Calculated properties

| Compound | System | Functional | Remark | Hf 4f7/2 relative binding energy (substrate line set to zero) [eV] | Initial-state term of ΔE_B(Hf 4f7/2) relative to the substrate line [eV] | Final-state (screening) contribution to the Hf 4f7/2 binding energy shift from the substrate line [eV] |
|---|---|---|---|---|---|---|
| hydroxylated monoclinic HfO2(-111), with 2.3 terminal OH and 2.3 bridging OH per nm² | surface Hf atom (bonded to 6 O, and to N of the adsorbate; 1.8 Å below the adsorbate-free surface's top heavy atom; one of 2 alike) beside reacted Zr(NMe2)4 (split into C6H18N3Zr (on Hf and O) and C2H7N (with H from the slab, with no bond to the surface)), coverage 0.76 per nm² | r2SCAN ΔSCF on r2SCAN+rVV10 geometries | its lab check passed, but had no case like this; other products may be lower; less sure for a transition metal in a compound | -0.05 | -0.02 | -0.03 |